Computed values

single Si vacancy on WSi₂(103) (C11b structure, Si/W termination), unreconstructed surface by RPBE + transition-state theory with r2SCAN vibrations (remark: the same calculation in r2SCAN missed its lab check on pure metals' adatoms; this ideal face wouldn't be stable in equilibrium; may not be converged with the cell's size) → log10 of the surface mass-transport diffusivity δD in cm³/s at 100 °C (across [010], stoichiometric crystal) -45.3, log10 of the surface mass-transport diffusivity δD in cm³/s at 300 °C (across [010], stoichiometric crystal) -32.6, log10 of the surface mass-transport diffusivity δD in cm³/s at 400 °C (across [010], stoichiometric crystal) -29.0